formula  symmetry  system  functional  remark  result
GaAlSe3  -  neutral Se monovacancy (V(Se)) (next to 2 Al and 1 Ga) in a sheet, supercell size: 60 atoms  r²SCAN+D3(BJ)-ATM  doubtful  VBM depth below vacuum 5.9 eV
monoclinic Hf8CN7  P2/m, No. 10  neutral interstitial N (N(i)), supercell size: 32 atoms  HSE06  -  electronic DOS in a window of about ±0.4 eV centered on the Fermi energy 0.172 states/eV per atom